- Ba2CoZnSe6 in Fm-3m: BLYP (remark: doubtful) density of electronic states g(E) within roughly 0.2 eV on either side of the Fermi level 1.172 states/eV per atom
- Re₄TaTi in F4̄3m: hybrid DFT (HSE06) density of electronic states g(E) within roughly 0.2 eV on either side of the Fermi level 0.914 states/eV per atom
- Cu₂Ag₂Co₃ in Cm, at 15 gigapascals: DFT (r2SCAN) density of electronic states g(E) within roughly 0.2 eV on either side of the Fermi level 0.537 states/eV per atom, spin polarization around the Fermi energy -54.87 %, maximum local spin moment 1.964 μB
- GeSi₆C₃ in R3m, at 1.5 gigapascals: rev-vdW-DF2 density of electronic states g(E) within roughly 0.2 eV on either side of the Fermi level 0.286 states/eV per atom
- NiAg4 in Immm, on the lattice of AuAg4: DFT-PBEsol density of electronic states g(E) within roughly 0.2 eV on either side of the Fermi level 0.607 states/eV per atom, isotropic shear modulus μ (Hill approximation) 24.16 GPa, polycrystalline Young's modulus (Hill) 65.97 GPa, polycrystalline Poisson's ratio ν (Hill average) 0.365, speed of sound (longitudinal, polycrystalline) 3.414 km/s, speed of sound (shear waves, polycrystal) 1.575 km/s
- CrNb₅ in Cmmm: DFT (r2SCAN) density of electronic states g(E) within roughly 0.2 eV on either side of the Fermi level 1.205 states/eV per atom
- Cd₃AuRh₄ in P4/mmm, using the Rh₄AuIn₃ cell parameters: vdW-DF-cx density of electronic states g(E) within roughly 0.2 eV on either side of the Fermi level 1.313 states/eV per atom
- Ni₃PtFe₃Mn in Imm2, -0.5% (001) biaxial strain: DFT-PBEsol density of electronic states g(E) within roughly 0.2 eV on either side of the Fermi level 1.000 states/eV per atom, spin polarization around the Fermi energy 10.64 %, maximum local spin moment 2.604 μB, strain energy per atom 0.494 meV/atom, mean in-plane normal stress in the tension-positive convention -1.370 GPa